First-principles data

formula; symmetry; case; theory; remark; result; observed
orthorhombic Bi4O4TeSe; Cmmm, no. 65; -; DFT-PBE; doubtful: it includes the strain energy of another functional's geometry; energy of mixing from Bi2O2Se and Bi2O2Te in the I4/mmm structure 8.211 meV/atom; -
orthorhombic CrGe2SeS2; Immm, no. 71; -; DFT-r2SCAN; -; "density 4.888 g/cm³; mean distance to the nearest neighbour 2.633 Å; lattice constant a 3.797 Å; lattice constant b 5.365 Å; lattice constant c 11.35 Å; mean distance from Se to its 6 nearest neighbours 2.714 Å"; -
hexagonal Pd4GeSi; P-6, no. 174; arsenic replacing germanium (site 3 of 3), 1 in every 6 substituted; DFT-r2SCAN; doubtful: it includes the strain energy of another functional's geometry; substitution energy 0.3 eV; -
trigonal MnAs2O6; P-31m, no. 162; neutral manganese interstitial, 27-site supercell, all Δμ = 0 relative to the elemental phases; DFT-r2SCAN; doubtful: it includes the strain energy of another functional's geometry; formation energy 1.2 eV; -
Ru2Pt2NiAl5; P4mm; (110) surface, 4.4 Å film; DFT-r2SCAN; -; work function 4.9 eV; -
rhombohedral CaBaF4; R-3m, no. 166; (11-20) surface, 4.1 Å thick film; optB88-vdW; -; electron affinity 1.3 eV; -
tetragonal HfNb2O6; P42/mnm, no. 136; neutral niobium vacancy, 36-site supercell, all Δμ = 0 relative to the elemental phases; PET-OMat-S (machine-learned potential); -; formation energy 1.5 eV; -
orthorhombic platinum silicide; -; -; DFT-PBEsol; -; density of states within about 0.4 eV of the Fermi level 0.248 states/eV per atom; -
GaAl4As5; Cm; -; DFT-r2SCAN; -; "lattice constant a 13.31 Å; lattice constant b 4.017 Å; lattice constant c 9.829 Å; density 4.011 g/cm³; mean distance to the nearest neighbour 2.457 Å; β of the conventional cell 119.5 °"; -
Ti3Pt2Pd3Si8; Pm; neutral Pt-on-Pd antisite (6-fold site), 32-atom cell; DFT-r2SCAN; -; density of states within about 0.4 eV of the Fermi level 0.424 states/eV per atom; -
rhombohedral Sn2ZnMgO6; R3, no. 146; aluminum replacing zinc, 1 in every 4 substituted; PBEsol+D3(BJ); -; "calculated widest gap near the Fermi level 1.618 eV; calculated gap between filled and empty levels 0.000 eV"; -
tetragonal Ru2TaTi; P4/mmm, no. 123; (110) surface, 6.5 Å thick film; DFT-PBEsol; -; surface energy 2.6 J/m2; -
hexagonal WMoTe4; P-6m2, no. 187; neutral tungsten-on-tellurium antisite defect (next to 3 W), 24-atom supercell; rev-vdW-DF2; doubtful; "net spin moment of the cell 0.176 μB; largest spin moment on one atom 0.042 μB"; -
ZrSSe; P3m1; sheet, 1 layer; rev-vdW-DF2; -; formation energy -1.5 eV/atom; -
trigonal Al4In4Sc3YN12; P3m1, no. 156; -; DFT-r2SCAN; -; mean electron effective mass 0.58 m_e; -
tetragonal Ba2AlTaO6 (barium aluminum tantalate); P4/mmm, no. 123; tin replacing aluminum, 1 in every 4 substituted; DFT-PBEsol; -; "lattice constant a 4.032 Å; lattice constant c 8.032 Å; mean distance from the doped site to its 6 nearest neighbours 2.082 Å; change in volume per atom 1.767 %"; -
SrB6; Pm-3m; (110) surface, 14.7 Å film; DFT (LDA); -; work function 5.1 eV; SrB6 (Pm-3m): work function 2.67 eV (thermionic emitter)
Ga3AlN4; P-43m; neutral Ga-on-Al antisite, 32-atom cell, from the pure elements; DFT-PBE; -; formation energy 1.8 eV; -
rhombohedral Al7P4As3; R3m, no. 160; tin replacing phosphorus (site 1 of 4), 8.33% Sn doping; r2SCAN+D3(BJ); doubtful: the moment doesn't fit the electron count, so bands are partly filled on this k-mesh; "calculated widest gap near the Fermi level 1.147 eV; calculated gap between filled and empty levels 0.000 eV"; -
galena (PbS); Fm-3m; (001) surface, 8.8 Å film; DFT-PBEsol; -; electron affinity 3.6 eV; PbS (Fm-3m): electron affinity 4.6 eV (300 K)
monoclinic InAl3N4; C2/m, no. 12; -; DFT-PBE; -; static dielectric constant 38; -
tetragonal Sc2YN3; P4/mmm, no. 123; -; DFT (LDA); -; calculated gap between filled and empty levels 0.000 eV; -
Hf2GeSi3N8; Cm; -; DFT-PBE; doubtful; formation energy -0.7 eV/atom; -
Ca2SbCl; P3m1; -; PET-MAD-S 1.6 (machine-learned potential); -; volume 34 Å³/atom; -